Computed values

When monoclinic Li7Mn20O40 in Cm, no. 8 is calculated with r2SCAN+U, the volume expansion on Li insertion, relative to the empty host is 5.7 %, the average voltage for complete lithium deintercalation is 3.84 V, the mean Li–host binding energy is 3.84 eV and the energy above competing phases after complete Li removal is 67 meV atom⁻¹.

We ran HSE on LiCoPO4 in Cc and found that its volume expansion on Li insertion, relative to the empty host is -11.7 %, its average voltage for complete lithium deintercalation is 4.35 V, its mean Li–host binding energy is 4.35 eV, its computed Eg of the Li-free host is 3.06 eV, its energy above competing phases after complete Li removal is 35 meV atom⁻¹ and its theoretical specific energy as a cathode material for lithium batteries is 725 Wh/kg.